Simulation summary

Formula; Space group; Case; Method; Remark; Result
GaBP2; No. 115; +3% biaxial strain in (001), no Poisson relaxation; SevenNet-l3i5 (machine-learned potential); -; "energy relative to the unstrained cell 23.50 meV/atom; mean in-plane stress, positive in tension 7.643 GPa"
face-centered cubic Ag; -; -0.75% biaxial strain parallel to (001); revPBE; doubtful: the k-mesh, or the interpolation on it, may be too coarse; "energy relative to the unstrained cell 0.321 meV/atom; mean in-plane stress, positive in tension -0.467 GPa"
rocksalt NaBr; -; -1.5% biaxial strain parallel to (110); PET-MAD-S 1.6 (machine-learned potential); -; "energy relative to the unstrained cell 1.691 meV/atom; mean in-plane stress, positive in tension -0.692 GPa"
CdCl2; R-3m; +2.4% uniaxial strain along [11-20]; PBE+D4; -; "energy relative to the unstrained cell 1.810 meV/atom; uniaxial stress, positive in tension 0.939 GPa"
α-Sn; Fd-3m; +2% uniaxial strain along [111], other dimensions held; GFN1-xTB (tight binding); -; "energy relative to the unstrained cell 4.268 meV/atom; uniaxial stress, positive in tension 1.886 GPa"
rocksalt BaTe; -; +2% biaxial strain parallel to (001); MACE-MPA-0 (machine-learned potential); -; "energy relative to the unstrained cell 8.267 meV/atom; mean in-plane stress, positive in tension 1.418 GPa"
rutile GeO2; P42/mnm; -0.75% biaxial strain in the (001) plane; rigid-ion Morse (force field); -; "energy relative to the unstrained cell 1.700 meV/atom; mean in-plane stress, positive in tension -3.925 GPa"
zincblende GaAs; -; +1.2% [110] uniaxial strain; GFN1-xTB (tight binding); -; "energy relative to the unstrained cell 0.812 meV/atom; uniaxial stress, positive in tension 0.894 GPa"
AgCd; Pm-3m; -1.2% uniaxial strain along [111]; PET-OMAD-S (machine-learned potential); -; "energy relative to the unstrained cell 1.151 meV/atom; uniaxial stress, positive in tension -1.742 GPa"
antifluorite Li2S; Fm-3m; -1% uniaxial strain along [111]; GGA-PBEsol; -; "energy relative to the unstrained cell 0.471 meV/atom; uniaxial stress, positive in tension -0.826 GPa"
antifluorite Na2Se; -; +2% biaxial strain parallel to (110); DFT-LDA; -; "energy relative to the unstrained cell 3.383 meV/atom; mean in-plane stress, positive in tension 1.052 GPa"
MgZnO2 (magnesium zinc oxide); No. 156; -0.75% biaxial strain parallel to (0001); DFT-LDA; -; "energy relative to the unstrained cell 0.922 meV/atom; mean in-plane stress, positive in tension -1.729 GPa"
rutile SnO2; -; +4.5% biaxial strain in (001), no Poisson relaxation; PBE+D3(BJ); -; "energy relative to the unstrained cell 47.71 meV/atom; mean in-plane stress, positive in tension 12.22 GPa"
B2 AuMg; No. 221; uniaxial [001] strain of -2.4%, laterally clamped; PET-OMat-S (machine-learned potential); -; "energy relative to the unstrained cell 3.575 meV/atom; uniaxial stress, positive in tension -2.716 GPa"
cuprite Cu2O; -; +1.5% [001] uniaxial strain; PBE+D3(BJ); -; "energy relative to the unstrained cell 0.169 meV/atom; uniaxial stress, positive in tension 0.277 GPa"
AlB2N2P; No. 156; -2% biaxial strain parallel to (0001); MACE-MPA-0 (machine-learned potential); -; "energy relative to the unstrained cell 9.758 meV/atom; mean in-plane stress, positive in tension -8.300 GPa"